Calculated properties

Within DFT-r2SCAN, ZnAlBTe4 in No. 82 is found to have an electron effective mass m* of 0.83 m0.

Within DFT-HSE06, LiAgBiAsO6 in No. 146 is found to have an electron effective mass m* of 0.38 m0.

KNa2AuS2 in No. 58 was studied in N12, where its electron effective mass m* equals 0.80 m0.

Within OFR2, CaPtH4 in No. 71 is found to have an electron effective mass m* of 0.25 m0.

KNa2VSe4 in No. 121 was studied in r2SCAN-L, where its electron effective mass m* equals 1.15 m0.

Rb2BaThSe4 in No. 10 was studied in DFT-PBEsol, where its electron effective mass m* equals 0.68 m0.

LaNbSe4 in I41/a was studied in DFT-r2SCAN, where its electron effective mass m* equals 1.49 m0.

Within r2SCAN+rVV10, GaPSiS in No. 156 is found to have an electron effective mass m* of 0.46 m0.